DFT results

[r²SCAN-D4//PBE0-D3(BJ)] gas-phase reaction Ir(EtCp)(cod) → Ir(EtCp) + cod, cod: 1,5-cyclooctadiene (remark: not checked against measurements): ΔH_r(T = 298 K) = 491.8 kJ mol⁻¹
[LDA] antipolar orthorhombic Pbca Hf0.5Zr0.5O2 with a gallium cation fraction of 6.25% and a compensating oxygen-vacancy concentration of 1.56% of O sites, in-plane lattice fixed to the polar phase's (111) plane at -3% biaxial strain, most stable orientation of this phase, one Hf15Zr15Ga2O63 special quasirandom structure (remark: not checked against measurements): calculated E_g (counting any defect levels) = 3.42 eV
[HSE06 on r²SCAN geometries] a-InGaZnO (In:Ga:Zn = 5:1:3), In atom (bonded to 5 O at 2.08 to 2.31 Å), quenched sample no. 3, free of defects (remark: such values missed their lab check, which had only other elements; a learned potential made the glass): C_Q (e²qQ/h) of ¹¹⁵In = 186 MHz
[r²SCAN+rVV10] La,F-codoped monoclinic HfO2 (P21/c) with La on 12.5% of cation sites and F on 6.25% of anion sites, stress-free, Hf28La4O60F4 SQS supercell, one configuration (remark: not checked against measurements): energy above the polar orthorhombic phase (Pca2_1) = -18.0 meV per formula unit
[rev-vdW-DF2] Al(C2H5)Cl on Al-terminated θ-CuAl2(001): net Bader charge of the adsorbate = 0.05 e, work function shift on adsorption at 1 adsorbate per 1.46 nm² = 0.14 eV, largest harmonic frequency of the adsorbed species = 2973 cm^-1
[DD-PBE0] single Cl-for-O substitution in amorphous-phase InGaZnO4, 3-fold O site, pre-defect distances 1.83/1.85 Å to Ga and 1.96 Å to Zn (remark: a learned potential made the glass; not checked against measurements; one site in one model; the ion has left its site, so it's more like an interstitial near a neutral vacancy): (+/−) defect level below the bottom of the conduction band = -0.39 eV
[rev-vdW-DF2//r²SCAN+rVV10] TiN (100), bare, pyrrole adsorbed, simulation cell cross-section 1.16 nm² (remark: not checked against measurements): molecular adsorption energy (negative if bound) = -0.67 eV
[r2SCAN] HfO2 in P42/nmc, Ru on Hf's site (remark: this charge state isn't settled): Ru–O nearest-neighbour bond length for charge +4 = 1.79 Å, Ru dopant offset from the lattice site at q = +4 = 0.46 Å, Ru–O nearest-neighbour bond length for charge +3 = 1.81 Å, Ru dopant offset from the lattice site at q = +3 = 0.39 Å, Ru–O nearest-neighbour bond length for charge +1 = 1.92 Å, Ru dopant offset from the lattice site at q = +1 = 0.44 Å
[r2SCAN] GaAs in F-43m, C on As's site at the Ga core of the perfect 60° dislocation, Burgers vector 1/2⟨110⟩, line along ⟨110⟩, glide plane (111), core structure: glide set, with a 5/7 ring and a single period, one defect per 16.0 Å of line (remark: this method missed its lab check in Si; includes the potential of a charged line, which depends on the cell): dislocation binding energy of the defect with charge -1, positive if attractive = 0.69 eV
[RPBE] Si in Fd-3m, no. 227, sheared along [11-2] on (111) with all other stress components relaxed to a constant 2 GPa hydrostatic tension, stress and strain in excess of their hydrostatic values (remark: not checked against measurements): τ_ideal (true shear stress, first peak) = 8.10 GPa, engineering shear strain at peak shear stress = 31.5 %
[r2SCAN] an O vacancy with added F near the interface of HfO2/SiO2 on Si0.75Ge0.25(001) strained to Si, 0.1 Å into the amorphous SiO2 from interface 1, the upper (001) face of Si0.75Ge0.25 against SiO2 (remark: one site in one model; not checked against measurements): F binding energy at fixed charge state q = 0 (free-atom reference, positive = bound) = 4.05 eV, F binding energy at fixed charge state q = -1 (free-atom reference, positive = bound) = 6.38 eV, E_b vs. free F atom (E_F = E_V of Si0.75Ge0.25, positive when bound) = 4.46 eV, energy cost of removing the bound F as a free atom with E_F at mid-gap of Si0.75Ge0.25 = 4.18 eV, F binding energy E_b (free-atom reference, positive if bound, E_F at the Si0.75Ge0.25 CBM) = 4.47 eV
[r2SCAN] ZnSe in F-43m, no. 216, γ-line for a rigid shift of 1/6[11-2] on the (111) plane, glide set, ε_zz = −3% with z normal to the slip plane, energies as enthalpies at the resulting constant σ_zz (remark: not checked against measurements): unstable stacking energy, atoms relaxed only perpendicular to the fault plane = 822 mJ/m², normalised shear displacement at the peak of the γ-line, out-of-plane relaxation only = 0.5, peak restoring shear stress from the GSFE curve, normal-only relaxation = 11.79 GPa, generalized stacking fault energy (GSFE) at the end of the slip path, relaxed only normal to the fault plane = 29.1 mJ/m²